Calculated properties

[r2SCAN] Hf2ZrIrN [Cmcm, no. 63]: shear modulus = 92 GPa, Young's modulus = 238 GPa
[r2SCAN] TeO3 [R-3c]: formation energy = -0.93 eV/atom [lab value: formation enthalpy -348 kJ/mol (298 K)]